DFT results

At the rMS-RPBEl level, NiPt2Cu3 [Pmmm] (remark: doubtful: it includes the strain energy of another functional's geometry) shows a formation energy of -0.10 eV/atom.
According to PET-OMat-S (machine-learned potential), orthorhombic Pb3STe2 [#71] ((010) in-plane biaxial strain of +3%, no out-of-plane cell relaxation) has an energy relative to the unstrained cell of 18.92 meV/atom and a mean in-plane stress, positive in tension of 2.831 GPa.
At the r2SCAN level, orthorhombic CoFe7B4 [#38] (12 GPa) shows a density of states within about 0.4 eV of the Fermi level of 0.518 states/eV per atom, a spin polarisation near the Fermi level of -33.31 % and a largest spin moment on one atom of 2.384 μB.
At the r2SCAN level, orthorhombic CaRuN3 [#63] (cell parameters taken from CaFeN3) shows a mean distance to the nearest neighbour of 1.692 Å and a mean distance from the Ru site to its 4 nearest neighbours of 1.883 Å.
At the PBEsol level, CeNi2In [Fm-3m] shows a formation energy of -0.31 eV/atom.
According to HSE06+D3, cubic xenon [#229] (3 GPa) has a calculated smallest direct gap of 7.589 eV. Experiment gives Xe (solid, Fm-3m) at ambient pressure a band gap of 9.28 eV (exciton absorption spectrum).
At the r2SCAN+rVV10 level, monoclinic Fe5Ga [#12] (spin-paired calculation) (remark: doubtful: it includes the strain energy of another functional's geometry) shows an energy relative to the ferromagnetic start of 808.5 meV per Fe atom.
According to r2SCAN, thortveitite-type indium disilicate (uniaxial [001] strain of -1.6%) has a calculated band gap of 3.59 eV.